Computed values

3C-silicon carbide (F-43m, no. 216), interstitial nickel, defect charge +1, spin moment 1 μB, 1×10²⁰ defects per cm³, phonon-electron scattering not included; PBEsol (partly with r2SCAN force constants) + T-matrix and Boltzmann transport (remark: the same calculation in r2SCAN missed its lab check on dopants that give free carriers; the defect's scattering is probably a little low; leaves out scattering by the defect's spin or reorientation; may not be converged in the phonon mesh; sensitive to a small gap between the defect's levels); κL (300 K, massless defect, IFC perturbation only): 255 W m-1 K-1
gaseous WF2Cl3, name: trichlorodifluorotungsten; G0W0@ωB97X-D3(BJ)//ωB97X-D3(BJ) (remark: not checked against measurements); IE of occupied level 19, numbered from the top with degenerate levels merged: 26.0 eV; IE of occupied level 20, numbered from the top with degenerate levels merged: 37.4 eV; IE of occupied level 21, numbered from the top with degenerate levels merged: 37.9 eV
amorphous In-Ga-Zn-O (In:Ga:Zn = 1:1:4), O atom (bonded to 2 In and 2 Zn; 2.58 Å from the defect) at an O vacancy (charge +2; the missing O was bonded to 1 In, 1 Ga and 2 Zn; nearest metals Zn at 2.6 Å, In at 2.6 Å, Ga at 2.7 Å, Zn at 2.8 Å and Ga at 3.2 Å); r2SCAN (remark: not checked against measurements; a learned potential made the glass; without the cell's charged background, about 0.2 eV higher per unit of positive charge; with the core hole its sign may differ); initial-state chemical shift of the O 1s binding energy from its mean in the defect-free film: 1.32 eV; initial-state O 1s core-level shift (CLS) from the same atom's binding energy in the pristine structure: 0.53 eV
orthorhombic titanium disilicide (Cmcm, no. 63), chromium diffusion via vacancies, Ti-site substitution plus Ti vacancy, a < c < b cell convention; r2SCAN (remark: not checked against measurements; an upper bound; activation energies built on it missed their lab check); activation energy for migration in the [001] direction: 4.84 eV; upper estimate of the hopping barrier for two-dimensional migration within the (010) plane: 5.29 eV; upper bound on the barrier to 3D long-range migration, Em: 6.44 eV; maximum saddle-point energy of the dopant-moving jumps, with the lowest dopant–vacancy pair as zero: 3.12 eV
amorphous In-Ga-Zn-O (In:Ga:Zn = 1:4:1), O atom (bonded to 1 In and 2 Ga; 3.91 Å from the defect) at interstitial H (charge -1; as H on metal; nearest metals Ga at 1.7 Å, Ga at 1.8 Å, Ga at 2.7 Å, Ga at 2.9 Å and Zn at 3.2 Å); r2SCAN (remark: not checked against measurements; a learned potential made the glass; usually not the lowest form at this charge; without the cell's charged background, about 0.2 eV higher per unit of positive charge; with the core hole its sign may differ); initial-state chemical shift of the O 1s binding energy from its mean in the defect-free film: 0.24 eV; initial-state O 1s core-level shift (CLS) from the same atom's binding energy in the pristine structure: 0.00 eV
Mo vacancy in C11b-MoSi2(101) (Si termination), most stable termination, unreconstructed; PBEsol (remark: not checked against measurements; its lowest form is Si vacancy plus Si on Mo's site; may depend on the cell's size; this ideal face wouldn't be stable in equilibrium; may not be converged with the cell's size); E_f^eff at 300 °C (relative to stoichiometric bulk): 0.85 eV
the reaction Ni(CH2CHCH2)(Cp)* → Ni(CH2CHCH2)* + (Cp)* on Si-terminated NiSi2(111) precovered with 15.6 Ni per nm², 1.15 nm² cell; optB88-vdW//rev-vdW-DF2 (remark: the same calculation in rev-vdW-DF2 missed its lab check on clean surfaces' barriers; close to its periodic image, so may depend on the cell's size; it binds differently on the clean surface; the clean surface's value is doubtful); ΔΔE_TS (covered − clean, each vs. gas phase): -0.79 eV
GaN:Sb (P63mc, [Sb] = 2.7×10²¹ cm⁻³, 6.25% of N sites), periodic neutral impurities, r2SCAN lattice of the undoped host, spin-orbit coupling neglected; HSE06 on r2SCAN geometries (remark: not checked against measurements); conduction band velocity renormalization v/v_undoped at the nominal Fermi level for one electron per dopant (corrected for Brillouin-zone folding): 0.95; retained spectral weight (unfolded conduction band, at the level for 1 electron/dopant): 52 %; relative Sb weight in conduction-band states at the one-electron-per-dopant filling level: 0.7 %; replaced-atom character of the undoped conduction band at the energy corresponding to a filling of one electron per dopant: 4.1 %
β-Si3N4(10-10) with 4.5 NH2 and 4.5 NH per nm², band of the N-H stretch of hydrogen-bonded NH2 bonded to Hf and Si (one mode per cell) at the reacting site after the step N-H* + Hf(NMe2)4 → N-Hf(NMe2)3* + HNMe2, 1.3 nm² cell; PBEsol (remark: such values missed their lab check in r2SCAN+rVV10; the product may have lower forms); harmonic wavenumber: 2961 cm^-1
the aqueous cleavage of the Si-N bond of Si(NH2)3-N(SiH3)2 (a cluster model of silicon nitride) by NH2O⁻, 3 further explicit waters, etchant at 1 mol/L, associative path; ωB97M-V/SMD//B3LYP-D4 (remark: this method missed its lab check; ωB97M-V's Si-N barriers are far below those from measured etch rates); maximum Gibbs energy rise from the reactants or any minimum to a later transition state at 25 °C: 56.8 kJ/mol; log10(k_Eyring/s⁻¹) per bond at 25 °C with 1 mol/L etchant: 2.8; base-10 logarithm of the second-order rate constant per bond in L/(mol·s) from the Eyring equation at 25 °C and infinite dilution: 2.8
wurtzite gallium nitride, platinum incorporated on the gallium sublattice, charge +1, spin 1, about Cs symmetry, nucleus: N with 3 Ga at 1.95 to 1.96 Å and 1 Pt at 2.11 Å, 2.11 Å from the atom with the most spin; r2SCAN on HSE06 geometries (remark: the ground state is unsure); quadrupolar coupling constant CQ for nitrogen-14: 1.37 MHz; N↑ − N↓ in the atom's Voronoi cell: 0.328 electrons
bare HfN(100) following fluorine adsorption, 1.2 × 10¹⁴ cm⁻² F added, surface unit cell of 0.81 nm²; r2SCAN+rVV10 (remark: from a provisional projection); ⟨ICOHP⟩ of intact Hf–N back bonds, before modification, surface Hf sites taking up 1 added F: -4.08 eV; bond-averaged ICOHP for intact back bonds from surface Hf with 1 added F to neighboring N, after modification: -3.66 eV
adsorbate-free Ru(0001), band of the skeletal bend at CH bonded to two C and Ru (mixed with the Ru-C stretch of CH bonded to two C and Ru; the lower in wavenumber of 2 such; 2 modes per cell) at the reacting site before the step C5H5* + H* → CpH (earlier: CpH dissociates at a bond to H), 1.0 nm² supercell; rev-vdW-DF2 (remark: not checked against measurements); IR band intensity per simulation cell (electric field along the surface normal): 0.1 km/mol
hexagonal hafnium diboride (P6/mmm, no. 191), dissolved Ti, element-rich limits at μi = μi(pure element) or where a vacancy formation energy reaches zero, other compounds neglected; optB86b-vdW on r2SCAN geometries (remark: not checked against measurements; may not be converged with the cell's size; this route is in doubt); activation energy for interstitial diffusion at equilibrium under Hf-rich conditions, referenced to the most stable site: 12.73 eV; activation energy for interstitial diffusion at equilibrium under B-rich conditions, referenced to the most stable site: 15.85 eV
Si–Si cleavage through NH3-assisted water attack on SiH(SiH3)(OH)-SiH3 (a molecular model of silicon) in aqueous solution, 3 extra explicit H2O, [etchant] = 1 M, associative pathway; r2SCAN-D4/SMD//B3LYP-D4 (remark: this method missed its lab check); free energy of the pre-reaction complex with respect to the isolated reactants at 25 °C: 5.2 kJ/mol; ΔG_TS1 referenced to the separate reactants (Si–O bond making and H transfer, T = 25 °C): 40.4 kJ/mol; Gibbs energy change from the separated reactants to the first intermediate (adduct) at 25 °C: 37.8 kJ/mol; relative Gibbs energy of TS2 (Si-Si cleavage, 25 °C, separated reactants = 0): 51.8 kJ/mol; relative free energy of the bond-cleaved second intermediate bearing a new group on its center (25 °C, sum of isolated reactants set to zero): 29.2 kJ/mol; G(TS3, H transfer) − G(isolated reactants) at 25 °C: 24.1 kJ/mol
reaction Cu(hfac)(vtms)* → Cu(CF3C(O)CC(CF3)O)(vtms)* + H* on Al-terminated θ-CuAl2(001) precovered with 15.9 Al per nm², 1.83 nm² cell, hfac: hexafluoroacetylacetonate, vtms: vinyltrimethylsilane, SiC5H12; RPBE//rev-vdW-DF2 (remark: the surface itself rearranges; a bond is so stretched that an adsorbate may be little more than its pieces; an adsorbed state may be short-lived; it may split as it lands; the barrier may be far too high, as the path may not begin at the reactant's lowest pose); forward barrier Ea,fwd, referenced to the adsorbed reactant: 1.81 eV